Simulation summary

According to CCSD(T)//ωB97X-D3(BJ), the gas-phase ion-pair formation e⁻ + RuEt(CO) → RuEt⁻ + CO⁺ + e⁻ (remark: not checked against measurements) has a 0 K thermochemical threshold energy of 15.56 eV.

At the PBE0-D3(BJ)//ωB97X-D3(BJ) level, electron-impact ion-pair formation from gas-phase BCl2(NSi2H6) giving BCl(NSi2H6)⁺ and Cl⁻ (remark: not checked against measurements) shows a 0 K thermochemical threshold energy of 7.81 eV.

At the PBE0-D3(BJ)//ωB97X-D3(BJ) level, dissociative electron attachment to gas-phase AsH(NH2) forming NH2⁻ and AsH (remark: not checked against measurements) shows a 0 K thermochemical threshold energy of 2.20 eV.

According to ωB97M-V//ωB97X-D3(BJ), the gas-phase dissociative ionization e⁻ + GaMe(OtBu) → GaMe⁺ + OtBu + 2 e⁻ (remark: not checked against measurements) has a 0 K thermochemical threshold energy of 10.13 eV.

At the B2GP-PLYP-D3(BJ)//ωB97X-D3(BJ) level, the gas-phase dissociative ionization e⁻ + InMe2(OAc) → InMe2⁺ + OAc + 2 e⁻ (remark: not checked against measurements) shows a 0 K thermochemical threshold energy of 10.35 eV.

According to r2SCAN-D4//ωB97X-D3(BJ), the electron-induced cleavage of a free Pt(CO)2(PH3) molecule into neutral Pt(CO)(PH3), the CO⁺ fragment ion and 2 outgoing electrons (remark: not checked against measurements) has a 0 K thermochemical threshold energy of 15.15 eV.

According to r2SCAN-D4//ωB97X-D3(BJ), the gas-phase dissociative electron attachment e⁻ + ZrF3Cl → ZrF3 + Cl⁻ (remark: not checked against measurements) has a 0 K thermochemical threshold energy of 1.55 eV.

According to PBE0-D3(BJ)//ωB97X-D3(BJ), the gas-phase electron-impact dissociative ionization HfCl2(OH) + e⁻ → Cl⁺ + HfCl(OH) + 2e⁻ (remark: not checked against measurements; the spin-orbit correction may lower a closed shell slightly too much) has a 0 K thermochemical threshold energy of 18.28 eV.

At the r2SCAN-D4//ωB97X-D3(BJ) level, the gas-phase dissociative ionization e⁻ + MoCl3(OEt) → MoCl3⁺ + OEt + 2 e⁻ (remark: not checked against measurements; a structure keeps a stray imaginary mode) shows a 0 K thermochemical threshold energy of 12.12 eV.

At the r2SCAN-D4//ωB97X-D3(BJ) level, the gas-phase dissociative electron attachment e⁻ + Al(iBu)3 → Al(iBu)2 + iBu⁻ (remark: not checked against measurements) shows a 0 K thermochemical threshold energy of 3.18 eV.

According to r2SCAN-D4//ωB97X-D3(BJ), electron-impact ion-pair formation from gas-phase YFCl2 giving YCl2⁺ and F⁻ (remark: not checked against measurements) has a 0 K thermochemical threshold energy of 10.02 eV.

According to ωB97M-V//ωB97X-D3(BJ), electron-impact ion-pair formation from gas-phase SiH2(NH2) giving SiH(NH2)⁺ and H⁻ (remark: not checked against measurements) has a 0 K thermochemical threshold energy of 9.76 eV.